At the r2SCAN level, CaFe2O2Se2 in P21/c, monoclinic shows a computed Eg (direct) of 1.29 eV. According to HSE06, Ca2O4Pb in Pbam, orthorhombic has a computed Eg (direct) of 3.07 eV. According to r2SCAN, Br2Cl2O4Si3 in I41, tetragonal has a computed Eg (direct) of 5.85 eV. According to HSE06, berlinite AlO4P in P3121, trigonal has a computed Eg (direct) of 7.74 eV, a density of 2.51 g cm⁻³ and a formation energy ΔEcp relative to the most competing phases of 8 meV atom⁻¹. Measurements on AlO4P (P3121) find a density of 2.64 g/cm³ (berlinite).